DFT results

an extra Cu atom in hydrogenated amorphous silicon, with 10% H (charge 0, mean over cells) was studied in r2SCAN (remark: a learned potential made the glass; charge or spin leaves the guest in some cells), where its M_tot at the migration IS equals 1 μ_B, its nearest-neighbor distance of Cu in the initial state of migration equals 2.31 Å and its E_strain of the glass (initial state of migration) equals 0.54 eV.
An O atom (in ClMoO2; bonded to Mo, and to Zr of the surface) of the adsorbed product of the step O-H* + MoO2Cl2 → O-MoO2Cl* + HCl on hydroxylated m-ZrO2(001) slab with 7.5 bridge-bonded OH per nm² of surface (coverage 0.93 per nm²) was studied in HSE06 ΔSCF on r2SCAN+rVV10 geometries (remark: not checked against measurements; the product may have lower forms), where its O 1s binding energy minus that of O bonded to Mo in gaseous MoO2Cl2 equals -2.50 eV.
the aqueous cleavage of the B-O bond of B(OH)2-OSi(OH)3 (a cluster model of borosilicate glass) by water (helped by ethylenediamine) (3 further explicit waters, etchant at 1 mol/L, associative path) was studied in ωB97M-V/C-PCM//B3LYP-D4 (remark: this method missed its lab check; in ωB97M-V/SMD it lies below a neighboring minimum, so is no barrier from that side), where its free energy of the second transition state (2 hydrogen transfers) with respect to the isolated reactants at 25 °C equals 34.0 kJ mol⁻¹.
A magnesium-on-silicon substitution in beta-Si3N4 [P6_3/m, No. 176] (charge -1, Cs symmetry, local vibrational mode: the highest of 3, mostly of atoms other than the defect's Mg) was studied in HSE06 at r2SCAN's lattice, where its harmonic vibrational frequency equals 1222 cm⁻¹.
the elementary step *SiH4 → *SiH3 + *H on Si-terminated C54-TiSi2(111) in the presence of 4.4 preadsorbed CH3CH(CH3)O per nm² (1.36 nm² cell) was studied in optB88-vdW//rev-vdW-DF2 (remark: the same calculation in rev-vdW-DF2 missed its lab check on clean surfaces' barriers; the layer has a lower arrangement that the search missed; the surface itself rearranges; counts from the reactant's rearranged layer; the top may be too high, as its layer is in a higher form than the reactant's; the search may have missed a lower arrangement of the layer; the clean surface's value is doubtful; it binds differently on the clean surface), where its transition-state destabilisation relative to the clean surface, both energies referenced to the gas (positive = less stable) equals 0.96 eV.
Within rev-vdW-DF2, SiClOH adsorbed on Mo/Si-terminated tetragonal MoSi2(110) is found to have a q_ads (Bader) of -0.10 e, a ΔWF on adsorption, 1.25 nm² per adsorbate of -0.12 eV and a highest unscaled harmonic adsorbate frequency ω_max of 3691 cm⁻¹.
Within scalar-relativistic r2SCAN, a free pair of neutral cobalt and niobium atoms (lowest electronic state found, classical scattering by the repulsive part of the potential, Nb striking Co at rest, by laboratory energy) (remark: not checked against measurements) is found to have an elastic stopping cross section at 258 eV of 436 eV Å², an elastic stopping cross section at 773 eV of 855 eV Å², an elastic stopping cross section at 2576 eV of 1660 eV Å² and an elastic stopping cross section at 7729 eV of 2640 eV Å².
Br on O's site in α-Al2O3 [R-3c] (in the growth that favours it most, with chemical potentials relative to the elements of -1.67 eV for Br and -5.51 eV for O) was studied in r2SCAN with HSE06 band edges (remark: an unsure finite-size correction; not checked against measurements), where its defect formation energy of the +3 charge state for E_F at the valence band edge equals 0.24 eV.
Within LDA, the perovskite modification of BaCeO3 (stress-free, space group Pnma, pseudocubic axes a ≤ b ≤ c, single domain at 0 K and fixed strain) is found to have a zero-frequency relative permittivity along a of 26.2, an ε_b(0) of 25.1 and an ε_c(0) of 25.1.
Within PBE0-D3(BJ)/SMD//B3LYP-D4, OH⁻-mediated Ge–Si bond scission in the SiGe model cluster Ge(GeH3)(SiH3)(OH)-SiH3 in water (3 further explicit waters, etchant at 1 mol/L, associative path) (remark: this method missed its lab check; the change with temperature is unreliable; ωB97M-V's barriers for Ge and SiGe are far above those from measured etch rates) is found to have a lg(k/s⁻¹) per bond from Eyring theory at 80 °C and c(etchant) = 1 mol/L of -1.5.
rhombohedral Ca1 Si2 [R-3m, No. 166] (0.2 at.% excess Ca) was studied in PBEsol + dilute-defect thermodynamics (remark: the same calculation in r2SCAN missed its lab check on diffusion in compounds), where its effective E_a of diffusion by the Ca vacancy mechanism at 300 °C, basal plane, sum of formation and migration energies equals 3.74 eV, its effective E_a of diffusion by the Si vacancy mechanism at 300 °C, basal plane, sum of formation and migration energies equals 0.35 eV, its effective activation energy for divacancy-mediated diffusion in the basal plane at 300 °C (formation + migration) equals 3.58 eV, its effective activation energy for Ca interstitial-mediated diffusion in the basal plane at 300 °C (formation + migration) equals 2.65 eV and its effective activation energy for Si interstitial-mediated diffusion in the basal plane at 300 °C (formation + migration) equals 2.61 eV.
The band of the O-H stretch of hydrogen-bonded OH bonded to Si (the higher in wavenumber of 2 such; one mode per cell) at the reacting site before the step O-H* + O-SiCl3* → (O)2SiCl2* + HCl (earlier: SiCl4 binds at O-H and loses Cl as HCl) on OH-terminated amorphous SiO2 (4.1 OH nm⁻²) (1.5 nm² cell) was studied in PBEsol (remark: not checked against measurements; one small patch, and a learned potential made the glass), where its infrared band strength per cell for out-of-plane polarisation equals 36 km/mol.
Within rev-vdW-DF2 on r2SCAN+rVV10 geometries, one Kr atom in hydrogenated amorphous silicon nitride (SiN:H) with 20% H (modelled as Si44N62H26) (at one cell's bottleneck, in a ring of 8 Si and 8 N atoms, centred 1.32 Å from the nearest atom of the undisturbed glass, closest contact Kr to H 2.33 Å) (remark: not checked against measurements; the glass is a bond-switching model) is found to have a permeation energy barrier ΔE_perm (top of the easiest pathway through the glass, with the free gas as zero) of 3.67 eV and a diffusion activation energy E_D (maximum along the most favourable pathway through the glass, measured from the most stable site) of 3.14 eV.
Within PBEsol, Si-doped wurtzite Al0.75Sc0.25N with Si on 12.5% of cation sites and charge-compensating vacancies on 4.17% of cation sites (stress-free, one quasi-random Al28Sc12Si6N48 cell) (remark: the same calculation in r2SCAN+rVV10 missed its lab check) is found to have an electromechanical coupling factor kt² of 16.7 %.
the reaction Sc(N(CH3)2)3* + H* → Sc(N(CH3)2)2* + HN(CH3)2* on Al/Sc-terminated Al3Sc(111) was studied in optB88-vdW//rev-vdW-DF2 (remark: the same calculation in rev-vdW-DF2 missed its lab check; the saddle is only one stage's, and another may be higher; DFT didn't follow the whole path), where its reaction barrier referenced to the separately adsorbed reactants equals 1.10 eV.
Within r2SCAN+rVV10//rev-vdW-DF2, Si3H8* -> SiH3SiHSiH3* + H* on RhSi(011) with the MnP structure, Si-terminated, in the b < a < c setting (remark: not checked against measurements; an adsorbate has partly split) is found to have a surface reaction energy ΔE, each adsorbate in its own cell of -1.27 eV.